At the DFT (PBEsol) level, Sn2CGe (space group P3m1, #156) shows a crystal density of 6.170 g/cm³, a mean NN distance of 2.338 Å, a lattice parameter along the a axis of 3.906 Å, a cell length c of 13.12 Å and an average distance from the Sn site to its first coordination shell of 2.381 Å.
According to DFT (PBEsol), Ba2ZnTeO6 (space group Fm-3m, #225) (under biaxial strain of -2% in the (001) plane) (remark: without LO-TO splitting) has a highest optical phonon frequency at Γ of 701 cm⁻¹.
At the DFT (PBEsol) level, β-Ge3N4 (space group P63/m) (+2.25% uniaxial strain along [1-100]) shows an E_strain of 4.087 meV atom⁻¹ and an applied uniaxial stress (σ > 0 for tension) of 4.843 GPa.
At the DFT (PBEsol) level, TiNbO4 (space group I-4m2) (-0.8% uniaxial strain along [110]) shows a volume of 12 Å^3/atom.